Mo vacancy next to an tellurium vacancy in free-standing monolayer 2H-MoTe$_2$ by rev-vdW-DF2 (remark: such values missed their lab check) -> transition level above valence band (+1/0) -0.02 eV, transition level below conduction band (+1/0) 1.13 eV, transition level relative to the vacuum level (+1/0) -5.10 eV, transition level above valence band (0/-1) 0.60 eV, transition level below conduction band (0/-1) 0.51 eV, transition level relative to the vacuum level (0/-1) -4.48 eV
O-site N in amorphous In-Zn mixed oxide ([In]:[Zn] = 1:5), O site originally coordinated by two Zn at 1.98 and 2.01 Å and two In at 2.16 and 2.23 Å by r2SCAN (remark: a learned potential made the glass; not checked against measurements, and a related check on crystals missed; one site in one model) -> transition level above valence band (+1/-1) 0.31 eV
HfO$_2$ in Pca2$_1$, orthorhombic, Sr atom occupying a Hf lattice site (Sr$_\text{Hf}$), ground-state configuration in each charge state by HSE06 (remark: not checked against measurements) -> transition level above valence band (0/-2) 1.19 eV, pressure coefficient of the transition level's height above the valence band (0/-2) 0 meV/GPa, pressure coefficient of the transition level's depth below the conduction band (0/-2) 9 meV/GPa
4H-SiC in P6$_3$mc, hexagonal, Si vacancy defect (Vac$_\text{Si}$), ground-state configuration in each charge state by HSE06 (remark: its two charges lie on unlike sites or axes; not checked against measurements) -> transition level above valence band (-1/-2) 2.39 eV, pressure coefficient of the transition level's height above the valence band (-1/-2) 7 meV/GPa, pressure coefficient of the transition level's depth below the conduction band (-1/-2) -5 meV/GPa
O interstitial defect in a low-density amorphous InGaZnO$_4$ network (5.24 g cm⁻³), site hosting a peroxide anion at net defect charge 0, cation–O distances 2.11 Å (Zn) and 2.21 Å (In) for one atom, 1.90 Å (Ga) and 2.25 Å (In) for the other by r2SCAN (remark: a learned potential made the glass; not checked against measurements, and a related check on crystals missed; one site in one model) -> transition level above valence band (0/-2) 0.40 eV
CaF$_2$ in Fm$\bar{3}$m, cubic, P atom occupying a F lattice site (P$_\text{F}$) by r2SCAN with HSE06 band edges (remark: the host's gap may be too narrow) -> transition level above valence band (+2/+1) 4.32 eV, transition level below conduction band (+2/+1) 5.13 eV, transition level above valence band (+1/0) 5.28 eV, transition level below conduction band (+1/0) 4.16 eV, transition level above valence band (0/-1) 5.83 eV, transition level below conduction band (0/-1) 3.62 eV
ceria (CeO2) in Fm-3m, As on O's site by r2SCAN with HSE06 band edges (remark: r2SCAN misplaces the host's 4f levels; an unsure finite-size correction; the host's gap may be too narrow; this method missed its lab check) -> transition level above valence band (+7/+5) 1.24 eV, transition level below conduction band (+7/+5) 2.39 eV, transition level above valence band (+5/+3) 2.42 eV, transition level below conduction band (+5/+3) 1.21 eV
Si2N2O in Cmc21, N on O's site, in its lowest form at each charge by DD-r2SCAN (remark: not checked against measurements) -> transition level above valence band (+1/0) 1.09 eV, pressure coefficient of the transition level's height above the valence band (+1/0) 5 meV/GPa, pressure coefficient of the transition level's depth below the conduction band (+1/0) 59 meV/GPa